formula  symmetry  case  method  result
Mg4CuIn  C2/c  (010) surface  r2SCAN  surface energy γ 0.6 J m-2
Fe2K4O5  P2_1/c  -  r2SCAN  largest local moment 3.48 μ_B; saturation magnetization 0.00 T; E(lowest non-FM order) − E(FM) -287 meV per magnetic atom